Compound; Case; Method; Remark; Transition level below conduction band (+1/-1, between each charge's most stable site, counting only the hydride at -1) [eV]; Transition level below conduction band (+1/-1, between each charge's most stable site) [eV]
low-density a-InGaZnO₄ (4.75 g/cm³) with interstitial H; 168-atom sample no. 8; HISS; "a learned potential made the glass; not checked against measurements"; -0.47; -0.08